DFT results

1. MgZn₇Se₈ in F4̄3m, Au_Zn center, ordered compound, not a random alloy, Wyckoff site 4b, 4 × Se at d_avg = 2.47 Å: DD-RSH-CAM nearest-neighbor Au-Se distance (charge state +1) 2.52 Å, Au displacement from the ideal lattice site, charge state +1 0.11 Å, nearest-neighbor Au-Se distance (charge state 0) 2.54 Å, Au displacement from the ideal lattice site, charge state 0 0.06 Å, nearest-neighbor Au-Se distance (charge state -1) 2.53 Å, Au displacement from the ideal lattice site, charge state -1 0.10 Å